Calculations on Mg diffusion along the Σ9 (221)[1-10] STGB in fcc Rh with RPBE (remark: the same calculation in r2SCAN missed its lab check) yield a migration energy of the Mg–vacancy pair on Rh sites along [1-10] of 1.40 eV, a migration energy of the Mg–vacancy pair on Rh sites along [11-4] of 1.89 eV, an E_m^[1-10] (Mg interstitial/interstitialcy) of 0.53 eV and an E_m^[11-4] (Mg interstitial/interstitialcy) of 1.19 eV.